- MgNi3O6 (space group No. 65): HSE06 calculated band-gap energy 1.10 eV
- NaLi2Ti3H3F18 (space group No. 1), start: HSE06: GW (G0W0@HSE06) calculated band-gap energy 9.71 eV
- Cd2SeI2 (space group P-3m1): HSE06 calculated band-gap energy 1.78 eV
- Ta4SnAs5 (space group No. 25): r2SCAN+rVV10 calculated band-gap energy 0.00 eV
- SrZrSi (space group P21/m): r2SCAN calculated band-gap energy 0.00 eV
- Rb5K4Pt2C4I5 (space group No. 5): r2SCAN+rVV10 calculated band-gap energy 0.99 eV
- LiMnAs (space group No. 129): HSE06 calculated band-gap energy 0.00 eV
- orthorhombic perovskite BiInO3 (space group No. 33): r2SCANh calculated band-gap energy 4.19 eV
- ZrFeSi (space group No. 129): r2SCAN calculated band-gap energy 0.00 eV
- HoTi3Sn (space group P-3): r2SCAN (remark: 4f levels left out) calculated band-gap energy 0.00 eV
- LiFe6Ge4 (space group No. 166): r2SCAN calculated band-gap energy 0.00 eV
- GeAs2Se5 (space group No. 5): r2SCAN+rVV10 calculated band-gap energy 0.54 eV
- V2PdZn (space group No. 123): PBEsol calculated band-gap energy 0.00 eV
- NaLiHgO2 (space group P4/nmm): HSE06 calculated band-gap energy 3.47 eV
- ScTiFeCo3GaAl (space group No. 160): r2SCAN calculated band-gap energy 0.00 eV
- CdMn2S3 (space group No. 9): HSE06 calculated band-gap energy 2.91 eV
- Y2Rh3Si5 (space group No. 15): r2SCAN calculated band-gap energy 0.00 eV; vs experiment: Y2Rh3Si5 (Ibam): band gap = 0 eV (a metal, no gap)
- ScAlO3 (space group No. 161): HSE06 calculated band-gap energy 6.65 eV
- KSrNbVO6 (space group No. 98): r2SCAN calculated band-gap energy 0.00 eV
- SnVO3F (space group No. 4): r2SCAN+rVV10 calculated band-gap energy 0.74 eV
- NO2 (space group P-1): HSE06 calculated band-gap energy 3.51 eV
- PtIn2Se5 (space group C2/m): r2SCAN+rVV10 calculated band-gap energy 0.00 eV
- GeTcO4 (space group No. 109): HSE06 calculated band-gap energy 1.93 eV
- Bi2CrS4 (space group C2/m): r2SCAN+rVV10 calculated band-gap energy 0.00 eV